Calculations on IrRh (110) (Pmmn) (8.8 Å film) with v2-sregTM yield an E_vac − EF of 5.38 eV.

Calculations on Ru₃ZnSi₂ (101) (P4/mmm) (11.1 Å film) with DFT-HSE06 (remark: doubtful) yield an average DOS within approximately ±0.2 eV of the Fermi level of 0.262 states/eV per atom.

Calculations on the (110) surface of AcSCl (F-43m) (22.1 Å film) with DFT-HSE06 yield a calculated energy gap of 4.18 eV.

Calculations on fcc Ni (311) (11.5 Å film) with DFT (LDA) yield an average DOS within approximately ±0.2 eV of the Fermi level of 1.728 states/eV per atom, a spin polarisation near the Fermi level of -79.13 % and a max. atomic spin moment ms of 0.751 μB.